{"formula": "amorphous SiO2 with 4.1 OH per nm²", "case": "band of the Si-O stretch of OH bonded to Si (mixed with the motion of the slab's own bonds; the lower in wavenumber of 2 such; one mode per cell) at the reacting site before the step O-H* + SiCl4 → O-SiCl3* + HCl, 1.5 nm² cell", "xc": "r²SCAN+rVV10", "remark": "one small patch, and a learned potential made the glass; less sure, as it couples to atoms that were held", "contribution of the assigned motion to the band [%]": 76}
{"formula": "Int2 of In-P bond oxidation by H2O2(aq) in In(OH)2(H2O)-PH2, a cluster model of InP", "case": "1 further explicit water, etchant at 1 mol/L, multistep oxidation; at this point: with the bond whole and a new group other than water on the metal after the oxidant has split", "xc": "ωB97M-V/SMD//B3LYP-D4", "Wiberg bond index of the In–P bond to the leaving group": 0.69, "IAO-derived charge of the indium center [e]": 1.38, "IAO charge on the leaving P [e]": 0.86}
{"formula": "2H-WSe2 (P63/mmc) substitutionally doped with iron to 6.7×10²⁰ cm⁻³ (4.17% of the tungsten sites)", "case": "bulk layered compound, periodically repeated neutral dopant, undoped r2SCAN+rVV10 lattice parameters, site symmetry -6m2, scalar-relativistic", "xc": "r²SCAN on r²SCAN+rVV10 geometries", "remark": "not checked against measurements; another form is close in energy, and other methods may prefer it", "shift of the conduction band minimum on doping, referenced to the host atomic cores [eV]": 0.035, "unfolded spectral weight of the conduction band minimum [%]": 85, "Fe contribution to the conduction band minimum [%]": 9.1, "CBM exchange splitting ΔEex (minority − majority) [eV]": -0.134}
{"formula": "Hf-site Ge near the a-HfO2/a-SiO2 interface", "case": "interface 2, depth 0.1 Å into a-HfO2, 7 oxygen neighbors", "xc": "r2SCAN", "remark": "one site in one model; includes a wider rearrangement of the stack; not converged with the cell's size; the same calculation in HSE06 missed its lab check", "E(0/-2) − EV, with EV of amorphous HfO2 [eV]": 2.28}